According to GGA-PBEsol, the (010) surface of SrCrMn2F8 (Cmmm) (11.1 Å film) (remark: not the ground state) has a valence band maximum below the vacuum level of 3.81 eV.
According to sX-LDA, the (11-20) rhombohedral LaNaSe2 surface (R-3m) (13.0 Å thick film) has a valence band maximum below the vacuum level of 5.09 eV.
At the LAK level, the (1 1 0) orthorhombic PtSr2H6 surface (Cmce) (10.3 Å thick film) shows a valence band maximum below the vacuum level of 4.02 eV.
According to r2SCAN+D3(BJ), the (001) surface of Sr4CaO5 (I4/m) (10.1 Å film) has a valence band maximum below the vacuum level of 3.76 eV.
According to HSE12+SOC, the (11-20) trigonal ordered GaP0.5Sb0.5 surface (P3m1) (4.1 Å thick film) has a valence band maximum below the vacuum level of 5.84 eV.
According to HSE03, a (100)-cut slab of Y2Ge3N4O3 (slab thickness of about 8 Å, indexed in the ordered cell, N atoms nearest the surface replaced with P) has a valence band maximum below the vacuum level of 5.68 eV.
According to r2SCAN+D4, the (11-20) rhombohedral Hg2Cd2MgTe5 surface (R3m) (6.9 Å thick film) has a valence band maximum below the vacuum level of 5.39 eV.
According to r2SCAN+D3(BJ), the (0 1 0) monoclinic ordered Mg0.75Zn0.25O surface (Cm) (4.9 Å thick film) has a valence band maximum below the vacuum level of 5.66 eV.
According to HSE12s, a free-standing 2D crystal of monoclinic Ta2NiS6 (C2/m) (1-layer slab) has a valence band maximum below the vacuum level of 6.05 eV.
At the GGA-PBEsol level, the (0 0 1) orthorhombic Rb2SbF5 surface (Cmcm) (13.6 Å thick film) shows a valence band maximum below the vacuum level of 5.92 eV.
According to HSE, the (1 1 0) tetragonal AuO surface (I41/a) (9.6 Å thick film) has a valence band maximum below the vacuum level of 6.66 eV.
According to r2SCAN+D3(BJ)-ATM, Bi_Se in a sheet of Mo2SSeTe2 (substituted fraction x = 1/6) (remark: doubtful) has a valence band maximum below the vacuum level of 5.28 eV.
At the DFT-LDA level, the (0 1 0) monoclinic Al2InN3 surface (Cc) (9.7 Å thick film) shows a valence band maximum below the vacuum level of 5.49 eV.
At the r²SCAN level, the (1 1 0) monoclinic In2Sc3Te6 surface (C2/m) (11.9 Å thick film) shows a valence band maximum below the vacuum level of 4.80 eV.
According to HSE, the (11-20) rhombohedral ZnCd3S3Te surface (R3m) (4.1 Å thick film) has a valence band maximum below the vacuum level of 5.85 eV.
At the HSE level, the (1 0 0) monoclinic IrSiTe surface (P21/c) (11.5 Å thick film) shows a valence band maximum below the vacuum level of 5.43 eV.
At the HSE06+D3(BJ) level, a free-standing 2D crystal of rhombohedral PdPt3Se8 (R-3m) (1-layer slab) shows a valence band maximum below the vacuum level of 6.01 eV.
According to rVV10, a free-standing 2D crystal of monoclinic RhClI2 (C2/m) (1-layer slab) has a valence band maximum below the vacuum level of 5.86 eV.
According to GGA-PBEsol, the (100) surface of Sr2Ca2Bi2S (I4/mmm) (10.3 Å film) has a valence band maximum below the vacuum level of 3.21 eV.
According to GGA-PBEsol, the (11-20) rock-salt SnTe surface (Fm-3m) (8.9 Å thick film) has a valence band maximum below the vacuum level of 4.41 eV.
At the rSCAN level, Bi_Ge in a sheet of Ge2AlTaO6 (substituted fraction x = 1/6) (remark: doubtful) shows a valence band maximum below the vacuum level of 3.69 eV.
At the LDA+U level, the (0 0 1) tetragonal Ti2GeO6 surface (P42/mnm) (13.2 Å thick film) shows a valence band maximum below the vacuum level of 5.81 eV.
According to SCAN, the (1 1 0) monoclinic TaGaO4 surface (C2/m) (10.8 Å thick film) has a valence band maximum below the vacuum level of 7.32 eV.
At the GGA-PBEsol level, the (0 1 0) orthorhombic ordered Ba0.5Ca1.5Ge surface (Pmc21) (9.0 Å thick film) shows a valence band maximum below the vacuum level of 2.75 eV.